Simulation summary

[HSE06-D3(BJ)//r2SCAN+rVV10] dimerized silicon (100)-(2×1) with one Si–H bond per dimer atom, reaction Si-H* + SiHCl3 → Si-Cl* + SiH2Cl2 (ligand's swap with surface hydrogen), 1.18 nm² cell (remark: not checked against measurements): reactant adsorption energy (negative if bound) = -0.47 eV, reaction energy after byproduct desorption, relative to the separated reactants = -0.04 eV, net energy change for adsorption plus surface reaction, starting from separated reactants and excluding product desorption = -0.40 eV, ΔE_des (gaseous product) = 0.35 eV
[r2SCAN+rVV10] hydroxylated α-cristobalite SiO2(101) surface with a single-silanol density of 4.9 OH/nm², etch step (*NH)(*O)2SiF + H2O(g) → (*O)2SiF(OH) + *NH2 (H2O breaking the Si-N back bond; NH in place of one of the site's O neighbours), 1.63 nm² cell (remark: not checked against measurements): adsorption energy before reaction (negative if bound) = -0.62 eV, energy change of reaction from isolated reactants to product, best site found = -0.14 eV